## FeOCl-type titanium nitride bromide, Vac_Br defect, chemical potentials set by the host's decomposition products
r2SCAN+rVV10 with HSE06 band edges results
remark: further charges may be stable
E_f(q = +1, E_F = E_VBM): -0.23 eV
E_f(q = 0, E_F = E_VBM): 1.36 eV

## boron nitride (BN) [P63/mmc, hexagonal], C_N defect, defect formation energy minimized over growth conditions
r2SCAN+rVV10 with HSE06 band edges results
remark: further charges may be stable; The perfect crystal gains by a distortion that a defect or a carrier set off in another calculation, so it is probably unstable at 0 K, and these numbers are for the undistorted form
E_f(q = 0, E_F = E_VBM): 1.51 eV
E_f(q = -1, E_F = E_VBM): 3.93 eV